{"formula": "LiRbSe", "sg": "P4/nmm, no. 129", "xc": "r2SCAN", "net magnetic moment μ [Bohr magnetons per atom]": 0.0}
{"formula": "Br₂ITl", "sg": "R3̄m, no. 166", "xc": "r2SCAN+rVV10", "net magnetic moment μ [Bohr magnetons per atom]": 0.0}
{"formula": "Lu2Zn17", "sg": "R-3m", "xc": "PBE", "net magnetic moment μ [Bohr magnetons per atom]": 0.0}
{"formula": "HLaSiZr", "sg": "P4/nmm, no. 129", "xc": "r2SCAN", "net magnetic moment μ [Bohr magnetons per atom]": 0.0}
{"formula": "Ca6Lu3Ir", "sg": "P63/mmc", "xc": "r2SCAN", "net magnetic moment μ [Bohr magnetons per atom]": 0.2}
{"formula": "CsI₄In", "sg": "F222, no. 22", "xc": "PBE", "net magnetic moment μ [Bohr magnetons per atom]": 0.0}
{"formula": "SSbScSe₂", "sg": "Pnma, no. 62", "xc": "r2SCAN+rVV10", "net magnetic moment μ [Bohr magnetons per atom]": 0.0}
{"formula": "Ca3NiMn6O16", "sg": "Cm", "xc": "r2SCAN", "net magnetic moment μ [Bohr magnetons per atom]": 0.0}
{"formula": "CaMnO₂", "sg": "I4₁/amd, no. 141", "xc": "HSE06", "net magnetic moment μ [Bohr magnetons per atom]": 0.0}
{"formula": "γ-Fe₂O₄Si", "sg": "Fd3̄m, no. 227", "xc": "PBE", "net magnetic moment μ [Bohr magnetons per atom]": 1.1}
{"formula": "Ba₂Ni₂O₅", "sg": "C2, no. 5", "xc": "r2SCAN", "net magnetic moment μ [Bohr magnetons per atom]": 0.0}
{"formula": "Ni2ZrSi", "sg": "P63/mmc", "xc": "PBE", "net magnetic moment μ [Bohr magnetons per atom]": 0.0}